Simulation summary

We ran B3LYP on Al₂₇P₂₆N (F-43m) and found that its net magnetization is 0.00 μ_B/atom.
When Al₃₁TaO₄₈ (aluminum tantalum oxide) (R3) is calculated with r2SCAN meta-GGA (remark: the magnetic order is undecided), the net magnetization is 0.03 μ_B/atom.
We ran r²SCAN+rVV10 on CuGeSiP₃ (Cm) and found that its net magnetization is 0.00 μ_B/atom.
When the Pd-Pt-Sn compound Pd₁₅PtSn₄ (P4/mmm) is calculated with r2SCAN meta-GGA, the net magnetization is 0.00 μ_B/atom.
When K₂CuTaS₄ (potassium copper tantalum sulfide) (Fddd) is calculated with r2SCAN meta-GGA, the net magnetization is 0.00 μ_B/atom.
When the Ta-W-Re compound Ta₂WRe (Fm-3m) is calculated with revTPSS, the net magnetization is 0.00 μ_B/atom.
We ran r²SCAN+rVV10 on Rb6AlSb3 (P21/m) and found that its net magnetization is 0.00 μ_B/atom.
When Sr₂₄Hf₅ZrO₃₆ (strontium hafnium zirconium oxide) (P-3) is calculated with r2SCAN meta-GGA, the net magnetization is 0.00 μ_B/atom.